DFT results

1. gaseous In(OH2)⁻, triplet, in loosely held pieces, anion of: aquaindium: ωB97X-D3(BJ) zero-point energy correction 0.597 eV